crystal	symmetry	system	functional	result
wurtzite boron monophosphide	-	uniaxially strained by -1.5% along [112̄0]	MACE-MPA-0 (machine-learned potential)	lowest zone-center optical phonon frequency (negative if imaginary) 191.8 cm-1
HfNb2	Fd-3m	-	r2SCAN	theoretical density 10.22 g/cm^3; ⟨d_NN⟩ 2.914 Å; cell parameter a 7.794 Å; average distance from the Nb site to its 6 nearest neighbors 2.755 Å